Calculations on a capacitor at V = 0 (film: wurtzite GaN (0001), both electrodes: NiSi2 (111) with Si termination) (8-cation-layer film, CaF2-type NiSi2 strained to the film lattice, abrupt monodomain model) with r²SCAN+rVV10 (remark: not checked against measurements) yield an out-of-plane lattice strain in the center of the film relative to bulk under the same in-plane strain of 0.0 % and a bulk value of the average out-of-plane cation–anion polar shift of 0.64 Å.

With HSE06 + Boltzmann transport with a constant mean free path, we obtain for LuCuSn (P63/mmc) (r2SCAN structure) (remark: the same calculation in r2SCAN missed its lab check; the mean Hall coefficient's sign depends on the scattering that is assumed) a normal Hall coefficient at 295 K (low field along a, negative for n-type conduction) of -1.50 ×10⁻¹⁰ m³/C, a normal Hall coefficient at 295 K in a weak magnetic field parallel to c (negative for n-type conduction) of -0.966 ×10⁻¹⁰ m³/C and an ordinary ⟨R_H⟩ (295 K, B → 0, orientation average) of -1.32 ×10⁻¹⁰ m³/C.

With r2SCAN, we obtain for the 180° ferroelectric domain wall parallel to (010) in the polar orthorhombic (Pca2_1) phase of HfO2 (with the tetragonal pattern reversed and the polar layers in register, which is locally Pbca, strained across the polar axis by 0% along a and -1.5% along b) (remark: not checked against measurements) a domain-wall energy of -45.5 mJ/m², an energy barrier for rigid translation of the entire wall by one step, O crossing the cation plane of 222.9 mJ/m² and a polarization change across the domain wall, with oxygen crossing the cation plane of 137.4 μC cm⁻².

With transition-state theory on optB88-vdW//r²SCAN+rVV10, we obtain for the reaction O-H* + SiMe3(NEt2) → O-SiMe3* + HNEt2 (SiMe3(NEt2) = (diethylamino)trimethylsilane) on model SiOCH: methylated a-SiO2, 2.8 Si-CH3 nm⁻², 1.4 OH nm⁻² (1.45 nm² supercell, gas pressure 10 Pa) (remark: not checked against measurements; one patch of a glass that a learned potential made; the slab may have a lower form) a log10[k_des(product) (s⁻¹)] at 250 °C of 12.5.